Computed values

Within r²SCAN, a Pb_Ga center in monoclinic Ga2O3 (gallium site having 6 oxygen neighbours, mean distance 2.00 Å, excess of spin-up over spin-down worth 0 μB at charge +1 and 1 μB at charge 0) (remark: one charge is never the lowest (negative U); the host also self-traps holes; such barriers missed their lab check, and real ones can be far lower) is found to have a classical hole-capture energy barrier from the crossing of the configuration-coordinate curves, initial charge 0 of 0.47 eV.
AbbA BaaB stacking of GaSe-type In2SSe (S-In-In-Se from the bottom) on GaSe-type In2SSe (Se-In-In-S from the bottom) (stacking listed bottom to top, anions in uppercase) was studied in LDA (remark: not checked against measurements), where its E_v vs. top-surface vacuum level equals -5.966 eV and its CBM energy referenced to the top-surface vacuum level equals -4.659 eV.
The reaction O-SiHMe2* + NH3 → O-SiMe2(NH2)* + H2 (co-reactant's ligand exchange; following O-H* + SiH2Me2 → O-SiHMe2* + H2; the grafted Si is bonded to one O of the surface) on OH-terminated α-cristobalite SiO2(101) with 4.9 OH nm⁻² as single silanols (1.63 nm² surface cell) was studied in HSE06-D3(BJ)//r2SCAN+rVV10 (remark: r2SCAN+rVV10 missed its lab check on barriers), where its E_a (from the adsorbed state) equals 1.45 eV, its relative energy of the TS (separated reactants = 0) equals 0.71 eV and its ΔE‡_rev (adsorbed products → TS) equals 1.63 eV.
Within r2SCAN on HSE06 geometries, Ni on B's site in BN [F-43m] (charge -1, spin 1, about Cs symmetry, nucleus: B with 4 N at 1.50 to 1.59 Å, 2.54 Å from the atom with the most spin, mean of 2 alike) (remark: in a test radical the isotropic part was over 25% off the all-electron value) is found to have an isotropic component of the boron-11 hyperfine interaction of 3.16 MHz and an A_dip(¹¹B) (A∥ = A_iso + 2A_dip) of 1.17 MHz.
An O atom (neighbours Ga at 1.90 Å (which has 4 O), Zn at 1.99 Å (5 O), Ga at 2.00 Å (3 O); 2.53 Å from the defect) at an O vacancy (charge 0; the missing O was bonded to 3 Ga; nearest metals Ga at 2.2 Å, Ga at 2.3 Å, Ga at 2.3 Å, Zn at 2.8 Å and Ga at 3.1 Å) in In-Ga-Zn oxide (amorphous, 1:4:1 metal atomic ratio) was studied in LAK on r2SCAN geometries (remark: such values missed their lab check; a learned potential made the glass; includes a lasting rearrangement of the glass), where its electric quadrupole coupling constant C_Q of the O-17 nucleus equals -5.71 MHz and its asymmetry η_Q of the quadrupole coupling tensor equals 0.65.
Within G0W0@ωB97X-D3(BJ)//ωB97X-D3(BJ), gaseous HfCp2Me2 (name: bis(cyclopentadienyl)dimethylhafnium) (remark: not checked against measurements) is found to have a vertical ionization energy from occupied level 13 (counted from the HOMO, degenerate levels as one) of 20.7 eV, a vertical ionization energy from occupied level 14 (counted from the HOMO, degenerate levels as one) of 22.6 eV, a vertical ionization energy from occupied level 15 (counted from the HOMO, degenerate levels as one) of 27.1 eV and a vertical ionization energy from occupied level 16 (counted from the HOMO, degenerate levels as one) of 39.2 eV.
Within r2SCAN with semicore states, an O atom (bonded to 2 In, 1 Ga and 1 Zn at 1.95 to 2.49 Å) in In-Ga-Zn oxide (amorphous, 2:1:3 metal atomic ratio) (melt-quench model no. 3, without defects) (remark: such values missed their lab check; a learned potential made the glass; the sign means little, as η is near 1) is found to have an electric quadrupole coupling constant C_Q of the O-17 nucleus of 2.96 MHz.
Within LAK on r2SCAN geometries, an O atom (bonded to 4 In; 3.67 Å from the defect) at interstitial H (charge -1; as H on metal; nearest metals Zn at 1.8 Å, In at 2.0 Å, In at 2.1 Å, Zn at 2.9 Å and Zn at 2.9 Å) in amorphous In-Zn-O with In:Zn = 1:2 (remark: such values missed their lab check; a learned potential made the glass; usually not the lowest form at this charge; includes a lasting rearrangement of the glass; the sign means little, as η is near 1) is found to have an electric quadrupole coupling constant C_Q of the O-17 nucleus of 1.09 MHz.
Within r²SCAN, an O atom (bonded to 2 Ga and 1 Zn; 3.58 Å from the defect) at interstitial H (charge -1; as H on metal; nearest metals Zn at 1.6 Å, Ga at 1.8 Å, Ga at 2.7 Å, Ga at 2.8 Å and Ga at 2.8 Å) in amorphous Ga-Zn-O with Ga:Zn = 5:1 (remark: such values missed their lab check; a learned potential made the glass; usually not the lowest form at this charge) is found to have an electric quadrupole coupling constant C_Q of the O-17 nucleus of 5.74 MHz and an asymmetry η_Q of the quadrupole coupling tensor of 0.65.
An I_As center in cubic Al8SbAs7 [F-43m] (chemically ordered alloy, 4b site, 4 Al neighbors, mean bond length 2.48 Å) was studied in HSE06, where its shortest I–Al bond length, q = +2 equals 2.85 Å, its displacement of I from the lattice site in charge state +2 equals 0.02 Å, its shortest I–Al bond length, q = +1 equals 2.88 Å, its displacement of I from the lattice site in charge state +1 equals 0.01 Å, its shortest I–Al bond length, q = 0 equals 2.80 Å and its displacement of I from the lattice site in charge state 0 equals 0.01 Å.
the reaction Ru(acac)2(CO)2* → Ru(CH3C(O)CC(CH3)O)(acac)(CO)2* + H* on Al-terminated RuAl(100) precovered with 1.9 CH3CH(CH2)CH3 per nm² (1.61 nm² cell, acac: acetylacetonate) was studied in optB88-vdW//rev-vdW-DF2 (remark: the same calculation in rev-vdW-DF2 missed its lab check on clean surfaces' barriers; any barrier to entering the layer is left out), where its saddle-point energy with respect to the gaseous reactant equals -3.63 eV.
W diffusion along the coincidence interface of Ru(0001) with two sheets of graphene (13:16 interface supercell, layers twisted by 13.9°, graphene lattice strained -1% and -1%) was studied in r2SCAN+rVV10 (remark: the same calculation in r2SCAN missed its lab check; an idealized interface), where its diffusion activation energy along [2-1-10], including any defect formation equals 3.89 eV, its diffusion activation energy along [01-10], including any defect formation equals 3.89 eV, its activation energy in the easiest direction minus the bulk value equals -1.62 eV and its segregation-corrected activation energy difference, Q_gb + E_seg − Q_bulk (easiest direction) equals -2.02 eV.